DFT results

La3AuS6 (P-1, No. 2), -2.4% biaxial strain parallel to (001) by r2SCAN → mean atomic volume 25.6 Å³ per atom
HfZrSe2Te2 (C2/m) by rev-vdW-DF2 (remark: doubtful: it includes the strain energy of another functional's geometry) → E_f -1.09 eV atom⁻¹
Rb2KNaPt2C4 (Cm, No. 8) by PBEsol → mean atomic volume 23.7 Å³ per atom
V2Zn3 (P-1) by WC → density of states within about 0.4 eV of the Fermi energy 0.686 states/eV per atom, spin polarisation in the vicinity of the Fermi level -3.13 %, highest spin moment of any atom 0.278 Bohr magnetons